Calculated properties

r²SCAN gives H_i in La3Co2Ga3 (C2/m) a binding energy of one added H atom of 0.42 eV, a volume that one added H atom takes up of 5.5 Å³ and a change of the cell's net moment with one H atom added of 0.75 μB.
LDA gives interstitial H in Zr3Ge (P42/n) a binding energy of one added H atom of 1.20 eV, a volume that one added H atom takes up of 2.1 Å³ and a change of the cell's net moment with one H atom added of 0.00 μB.
r²SCAN predicts that H_i in Sc3C4 (P4/mnc) has a binding energy of one added H atom of 0.12 eV, a volume that one added H atom takes up of 1.5 Å³ and a change of the cell's net moment with one H atom added of 0.00 μB.
r²SCAN gives H_i in La2ZnO4 (Pnma) a binding energy of one added H atom of -0.87 eV, a volume that one added H atom takes up of 1.1 Å³ and a change of the cell's net moment with one H atom added of 1 μB.
r²SCAN predicts that interstitial H in Mg3Rh4As (I4/mmm) has a binding energy of one added H atom of 0.09 eV, a volume that one added H atom takes up of 3.9 Å³ and a change of the cell's net moment with one H atom added of 0.00 μB.
r2SCAN+rVV10 predicts that H_i in LaTiBi3 (Pbcm) has a binding energy of one added H atom of -0.21 eV, a volume that one added H atom takes up of 3.8 Å³ and a change of the cell's net moment with one H atom added of 0.00 μB.
r2SCAN+rVV10 gives H_i in Ge2SbTe4 (C2/m) a binding energy of one added H atom of -0.52 eV, a volume that one added H atom takes up of 17.4 Å³ and a change of the cell's net moment with one H atom added of 0.00 μB.
r²SCAN gives H_i in Y2(CN2)3 (C2/m) (remark: may include the filling of a band) a binding energy of one added H atom of -1.71 eV.
r²SCAN predicts that interstitial H in Sc5As4Te (Immm) has a binding energy of one added H atom of -0.98 eV, a volume that one added H atom takes up of 3.3 Å³ and a change of the cell's net moment with one H atom added of 0.00 μB.
r²SCAN gives H_i in ZrTiN (Pmmn) a binding energy of one added H atom of 0.87 eV, a volume that one added H atom takes up of 0.8 Å³ and a change of the cell's net moment with one H atom added of 0.00 μB.
r²SCAN predicts that H_i in MgHf3N (Cmcm) has a binding energy of one added H atom of 0.83 eV, a volume that one added H atom takes up of 1.4 Å³ and a change of the cell's net moment with one H atom added of 0.00 μB.
r²SCAN predicts that interstitial H in GdTe3 (Cmcm) has a binding energy of one added H atom of -0.79 eV, a volume that one added H atom takes up of 8.6 Å³ and a change of the cell's net moment with one H atom added of 0.00 μB.
r²SCAN gives H_i in Zr3Ta2C5 (R-3m) a binding energy of one added H atom of -0.99 eV, a volume that one added H atom takes up of 2.4 Å³ and a change of the cell's net moment with one H atom added of 0.00 μB.
r²SCAN gives H_i in Al8Ge (I4/mmm) a binding energy of one added H atom of -0.68 eV, a volume that one added H atom takes up of 4.0 Å³ and a change of the cell's net moment with one H atom added of 0.00 μB.
r²SCAN predicts that H_i in NiRhAs (P4/nmm) has a binding energy of one added H atom of -1.05 eV, a volume that one added H atom takes up of 3.6 Å³ and a change of the cell's net moment with one H atom added of 0.00 μB.
r²SCAN predicts that H_i in ZnGa (Cmcm) has a binding energy of one added H atom of -0.79 eV, a volume that one added H atom takes up of 7.1 Å³ and a change of the cell's net moment with one H atom added of 0.00 μB.
r²SCAN predicts that H_i in NiCu15 (P-6m2) has a binding energy of one added H atom of -0.13 eV, a volume that one added H atom takes up of 2.8 Å³ and a change of the cell's net moment with one H atom added of 0.00 μB.
r²SCAN predicts that H_i in ScPdGa (Pnma) has a binding energy of one added H atom of -0.10 eV, a volume that one added H atom takes up of 2.9 Å³ and a change of the cell's net moment with one H atom added of 0.00 μB.
r²SCAN predicts that interstitial H in Ti5Si2Sb (I4/mcm) has a binding energy of one added H atom of 1.21 eV, a volume that one added H atom takes up of 0.2 Å³ and a change of the cell's net moment with one H atom added of 0.00 μB.
r²SCAN gives interstitial H in Sc2Zn3Ga3 (Pmmm) a binding energy of one added H atom of -0.14 eV, a volume that one added H atom takes up of 2.4 Å³ and a change of the cell's net moment with one H atom added of 0.00 μB.
r²SCAN predicts that H_i in Sc2NiAl8 (P4/mmm) has a binding energy of one added H atom of -0.49 eV, a volume that one added H atom takes up of 2.0 Å³ and a change of the cell's net moment with one H atom added of 0.00 μB.
r²SCAN gives H_i in ScFeB4 (Pbam) a binding energy of one added H atom of -1.09 eV, a volume that one added H atom takes up of 2.1 Å³ and a change of the cell's net moment with one H atom added of 0.00 μB.
r²SCAN gives H_i in Y4Pt2GeAs (Pm) a binding energy of one added H atom of 0.44 eV, a volume that one added H atom takes up of -0.1 Å³ and a change of the cell's net moment with one H atom added of 0.00 μB.
r²SCAN predicts that H_i in CaMg4Au2 (P4_2/mnm) has a binding energy of one added H atom of -0.06 eV, a volume that one added H atom takes up of 2.5 Å³ and a change of the cell's net moment with one H atom added of 0.00 μB.